First-principles data

| Crystal | Case | Functional | Remark | Outward kinetic energy left to the O once it has escaped (estimated after a recoil of 10.34 eV) [eV] |
|---|---|---|---|---|
| unterminated α-MoO3(010) | recoil ejection of O from the surface, kick along the outward normal to the O atom, which has 2 O-Mo bonds to the surface and lies 1.95 Å below the highest atom, 1.29 nm² cell at 0 K | r²SCAN molecular dynamics | not checked against measurements | 0.32 |